Simulation summary

Calculations on orthorhombic MnFePtNi [Pmm2] (ε_biax = +1% in the (010) plane) with PET-OMat-S (machine-learned potential) yield a strain energy of 1.069 meV/atom and a mean in-plane stress (negative in compression) of 1.357 GPa.
Calculations on wurtzite CdO [P63mc] (+3% biaxial strain in the (11-20) plane, other dimensions held) with DFT-PBEsol yield a strain energy of 17.77 meV/atom and a mean in-plane stress (negative in compression) of 5.705 GPa.
Calculations on rhombohedral Cr2AlNbSe6 [R3] with DFT-PBE yield an electronic DOS in a window of about ±0.2 eV centered on the Fermi energy of 0.297 states/eV per atom, a DOS spin polarization near E_F of -68.07 % and a maximum spin magnetic moment on a single atom of 2.724 Bohr magnetons.
With DFT-PBE, we obtain for tetragonal ordered Cs0.5Rb0.5 [P4/mmm] (ε_biax = -3.6% in the (001) plane) a lowest Γ-point phonon frequency excluding acoustic modes (imaginary reported as negative) of 32.48 1/cm.
With DFT-r2SCAN, we obtain for orthorhombic Al2B2N3P [Amm2] a computed band gap of 0.5 eV.
Calculations on Al2PAs [R3m] (-1.5% uniaxial strain along [0001]) with r²SCAN+D4 yield an effective mass of electrons of 0.32 m_0.
Calculations on rhombohedral ordered In0.5Ga0.5S [R3m] with vdW-DF-cx yield a lowest Γ-point phonon frequency excluding acoustic modes (imaginary reported as negative) of 50.83 1/cm.
With GFN1-xTB (tight binding), we obtain for rhombohedral ordered Ge0.25Si0.75 [R3m] a lowest Γ-point phonon frequency excluding acoustic modes (imaginary reported as negative) of 79.57 1/cm.
Calculations on orthorhombic ordered In0.25Ga0.75Sb [Amm2] (under 4 GPa) with DFT-r2SCAN yield a lattice constant a of 4.312 Å, a b-axis length of 8.637 Å, a cell length c of 12.21 Å, a calculated density of 5.925 g/cm3, an avg. NN distance r_NN of 2.619 Å and a shortest In–neighbor distance in the first coordination shell of 2.717 Å.
With DFT-PBE, we obtain for AgNiAsCl [R3m] (+1.6% biaxial strain in the (0001) plane) a lattice constant a of 3.477 Å, a cell length c of 21.77 Å, a calculated density of 6.053 g/cm3, an avg. NN distance r_NN of 2.465 Å, a shortest Cl–neighbor distance in the first coordination shell of 2.482 Å and a longest Cl–X distance (X = first-shell neighbor) of 2.591 Å.
Calculations on tetragonal Pb2TiMnO6 [P4/mmm] with SevenNet-l3i5 (machine-learned potential) yield a K_0 of 155 GPa.
With DFT-PBE, we obtain for ScB2N3 [Cm] a calculated density of 2.873 g/cm3, an avg. NN distance r_NN of 1.541 Å, a lattice constant a of 14.07 Å, a b-axis length of 2.690 Å, a cell length c of 7.779 Å and an angle between the a and c axes of the conventional cell of 121.5 °.
Calculations on beta-SiC (ε_biax = +1% in the (001) plane) with DFT-PBEsol yield a lowest Γ-point phonon frequency excluding acoustic modes (imaginary reported as negative) of 773.0 1/cm, a one-third of the trace of the high-frequency dielectric tensor of 7.109, an orientationally averaged refractive index in the long-wavelength limit of 2.666 and a Δn (n_e − n_o) of -0.013. When unstrained SiC (3C, F-43m) is measured, the electronic permittivity is 6.38 (infrared transmission). When unstrained SiC (cubic, F-43m) is measured, the refractive index is 2.65 (at 589 nm). When unstrained SiC (phase not stated) is measured, the size of the birefringence is 0.043 (visible).
Calculations on orthorhombic CuAuSn8 [C222] with PET-OMat-S (machine-learned potential) yield a formation energy per atom of 0.0 eV/atom.
Calculations on trigonal VSn2S6 [P-3m1] (uniaxial strain ∥ [0001]: -1.5%) with rev-vdW-DF2 yield a total magnetic moment per atom of 0.1 μB/atom.
Calculations on rhombohedral GdYPt2Pb2 [R3m] with LAK yield a total magnetic moment per atom of 1.4 μB/atom.